r2SCAN with HSE06 band edges run on orthorhombic B7Mg (space group Imma), Mg vacancy (VMg), 4e site (0, 0.25, 0.63) finished: ZPL position for electron capture by a center of charge -1 = 1.09 eV, relaxation energy for electron capture in charge state -1 = 0.50 eV, ⟨ħω⟩ (e⁻ capture, initial q = -1) = 58 meV, HR factor S, lower limit (e⁻ capture, charge state -1) = 8.6, classical electron capture barrier ΔEb (initial charge -1) = 0.18 eV, free-to-bound emission peak (radiative electron capture, initial q = -1) = 0.59 eV
HSE06 hybrid DFT run on kyanite (Al2O5Si), B at the Si position (BSi), 2i Wyckoff site with reduced coordinates (0.21, 0.7, 0.07) (remark: further charges may be stable) finished: ZPL position for electron capture by a center of charge 0 = 6.23 eV, relaxation energy for electron capture in charge state 0 = 1.77 eV, ⟨ħω⟩ (e⁻ capture, initial q = 0) = 87 meV, HR factor S, lower limit (e⁻ capture, charge state 0) = 20.3, classical electron capture barrier ΔEb (initial charge 0) = 2.80 eV, free-to-bound emission peak (radiative electron capture, initial q = 0) = 4.46 eV